Simulation summary

Ge4Te3S (Pm-3m)
functional: HSE
remark: doubtful: it includes the strain energy of another functional's geometry
energy of mixing from GeS and GeTe in the Fm-3m structure: 77.90 meV/atom

Ge4TeS3 (Pm-3m)
functional: GGA-PBEsol
remark: doubtful: the cell and its end members may not have kept one structure
energy of mixing from GeS and GeTe in the Fm-3m structure: 92.13 meV/atom